Calculated properties

cubic Al1 Rh1 (Pm-3m), slip by 1/2[1-11] on the (110) plane
functional: LDA on r²SCAN geometries
remark: not checked against measurements
γ-surface energy at the full slip vector, atoms relaxed only perpendicular to the slip plane: 1322 mJ/m²